Simulation summary

Compound	Space group	Theory	Shear modulus μ [GPa]	Young's modulus E [GPa]
WTi3N4	Pm-3m	DFT-r2SCAN	172	438
CuTaO3	C2/m	DFT-r2SCAN	32	81
NaTl3Te2	C2/m	r2SCAN+rVV10	4	10
Fe2NaK3O8	P-3m1	r2SCAN+U+rVV10	22	56